Calculated properties

4H-Ag (space group P63/mmc), +1% uniaxial strain along [11-20] by OFR2 → density of states N(E) averaged over approximately EF ± 0.2 eV 0.271 states/eV per atom, Fermi-surface average of vF 13.79 10⁵ m/s, E_strained − E_unstrained 0.095 meV/atom, stress along the uniaxial loading direction (positive for tension) 0.488 GPa
TiNiCu2 (space group P4/nmm) by DFT-r2SCAN → density of states N(E) averaged over approximately EF ± 0.2 eV 0.453 states/eV per atom
RuCuCo (space group Pmm2) by LDA (VWN) → density of states N(E) averaged over approximately EF ± 0.2 eV 1.270 states/eV per atom, spin polarization near the Fermi level -41.22 %, highest spin moment of any atom 1.539 μ_B
AlNi3 (space group I4/mmm) by DFT-r2SCAN (remark: doubtful: the average over energy may be far from the value at the Fermi level itself, and can even change the other way) → density of states N(E) averaged over approximately EF ± 0.2 eV 1.291 states/eV per atom
CrMoNi2Ti4 (space group P4/mmm) by OFR2 → density of states N(E) averaged over approximately EF ± 0.2 eV 0.917 states/eV per atom
AgCuZn4 (space group C2/m), (100) in-plane biaxial strain of -1.5% by DFT-PBEsol → density of states N(E) averaged over approximately EF ± 0.2 eV 0.210 states/eV per atom, E_strained − E_unstrained 3.220 meV/atom, average in-plane stress (tensile positive) -2.473 GPa
GeNi2Zr (space group P6_3/mmc), (0001) in-plane biaxial strain of +1.6% by DFT (LDA) → density of states N(E) averaged over approximately EF ± 0.2 eV 0.674 states/eV per atom
NiIn4Ag (space group P4/mmm), +1.5% biaxial strain in the (001) plane by DFT-r2SCAN → density of states N(E) averaged over approximately EF ± 0.2 eV 0.396 states/eV per atom
InOTe2Y (space group P4/nmm) by OFR2 → density of states N(E) averaged over approximately EF ± 0.2 eV 0.388 states/eV per atom
A15 W by MS1 (remark: doubtful) → density of states N(E) averaged over approximately EF ± 0.2 eV 0.341 states/eV per atom
Y2Pt4CdGa (space group P-3m1) by LDA (VWN) → density of states N(E) averaged over approximately EF ± 0.2 eV 0.435 states/eV per atom
Ag2CuLi3 (space group Amm2), (001) in-plane biaxial strain of -3% by mBEEF → density of states N(E) averaged over approximately EF ± 0.2 eV 0.305 states/eV per atom
AuGaSrZn2 (space group I4mm) by DFT-HSE06 → density of states N(E) averaged over approximately EF ± 0.2 eV 0.428 states/eV per atom
Nb6AlGaC2 (space group Amm2), +3% biaxial strain in the (010) plane, other dimensions held by DFT-r2SCAN (remark: doubtful: the average over energy may be far from the value at the Fermi level itself, and can even change the other way) → density of states N(E) averaged over approximately EF ± 0.2 eV 0.450 states/eV per atom
Mo2PtSe2Te4 (space group P-6m2), (0001) in-plane biaxial strain of +1% by DFT-r2SCAN → density of states N(E) averaged over approximately EF ± 0.2 eV 0.351 states/eV per atom
MnRh5 (space group P-3m1) by optPBE-vdW → density of states N(E) averaged over approximately EF ± 0.2 eV 1.433 states/eV per atom, spin polarization near the Fermi level 3.05 %, highest spin moment of any atom 1.992 μ_B
As2K2OSc2 (space group I4/mmm) by rev-vdW-DF2 → density of states N(E) averaged over approximately EF ± 0.2 eV 0.157 states/eV per atom
SnTiZn (space group P6_3/mmc), lattice parameters set to TiZnAl values by DFT-r2SCAN → density of states N(E) averaged over approximately EF ± 0.2 eV 0.981 states/eV per atom, elastic modulus C11 208.3 GPa, elastic modulus C12 272.3 GPa, elastic modulus C13 149.5 GPa, elastic modulus C33 213.1 GPa, elastic modulus C44 90.20 GPa
D03-ordered AlFe3, -2.4% strain applied along the [111] axis by DFT-r2SCAN → density of states N(E) averaged over approximately EF ± 0.2 eV 0.823 states/eV per atom, Fermi-surface average of vF 3.255 10⁵ m/s, spin polarization near the Fermi level -58.77 %, highest spin moment of any atom 2.638 μ_B; vs measured: unstrained AlFe3 (D03, Fm-3m): ordered moment 2.14 μB (for Fe, the other Fe site, not Fe1)
WMo3N4 (space group C2/m), -2% uniaxial strain along [001] by DFT-r2SCAN → density of states N(E) averaged over approximately EF ± 0.2 eV 0.427 states/eV per atom, E_strained − E_unstrained 6.354 meV/atom, stress along the uniaxial loading direction (positive for tension) -9.813 GPa
Rh8Cu (space group I4/mmm), at 16 GPa by vdW-DF2 → density of states N(E) averaged over approximately EF ± 0.2 eV 1.860 states/eV per atom
Sc2CoGaGe (space group C2/m) by DFT-r2SCAN → density of states N(E) averaged over approximately EF ± 0.2 eV 0.591 states/eV per atom
B2Ni3Y (space group P6/mmm) by v2-sregTM → density of states N(E) averaged over approximately EF ± 0.2 eV 0.615 states/eV per atom
Hf4AlC2Te (space group P-6m2) by rMS-RPBEl → density of states N(E) averaged over approximately EF ± 0.2 eV 0.210 states/eV per atom
AlPbZnZr (space group Pmmm), -2.4% equibiaxial strain in (001), other strain components zero by LDA (VWN) → density of states N(E) averaged over approximately EF ± 0.2 eV 0.431 states/eV per atom
Ta5Ag3 (space group C2/m), on the lattice of Mo5Ag3 by WC → density of states N(E) averaged over approximately EF ± 0.2 eV 0.757 states/eV per atom
PdAu (space group R-3m) by AM05 → density of states N(E) averaged over approximately EF ± 0.2 eV 0.703 states/eV per atom, Fermi-surface average of vF 4.889 10⁵ m/s
Ag2CoCu2 (space group I4/mmm), (001) in-plane biaxial strain of +1% by DFT-HSE06 → density of states N(E) averaged over approximately EF ± 0.2 eV 0.235 states/eV per atom, spin polarization near the Fermi level -7.65 %, highest spin moment of any atom 1.875 μ_B
CuIn2Ni2 (space group P3m1) by DFT (LDA) → density of states N(E) averaged over approximately EF ± 0.2 eV 0.564 states/eV per atom
Ba2IrLaO6 (space group C2/m), +1% equibiaxial strain in (001), other strain components zero by DFT-PBEsol → density of states N(E) averaged over approximately EF ± 0.2 eV 0.356 states/eV per atom, spin polarization near the Fermi level -91.26 %, highest spin moment of any atom 0.845 μ_B, E_strained − E_unstrained 2.482 meV/atom, average in-plane stress (tensile positive) 2.723 GPa
AgAl3Co3Cu (space group P4mm) by DFT-HSE06 → density of states N(E) averaged over approximately EF ± 0.2 eV 0.188 states/eV per atom, spin polarization near the Fermi level 26.23 %, highest spin moment of any atom 2.304 μ_B
Au6GeIn2 (space group C2/m) by DFT-PBEsol → density of states N(E) averaged over approximately EF ± 0.2 eV 0.326 states/eV per atom